Calculated properties

Q: What does revPBE+D3 give for rhombohedral CdZnSeTe (11-20) in R3m (19.7 Å film)?
A: The theoretical lowest direct band-gap energy E_dir is 1.267 eV.

Q: What does DFT-PBE give for cubic CdS (110) in F-43m (10.3 Å film)?
A: The theoretical lowest direct band-gap energy E_dir is 1.644 eV.
Experimentally, bulk CdS (sphalerite, F-43m) has a band gap of 2.42 eV (298 K).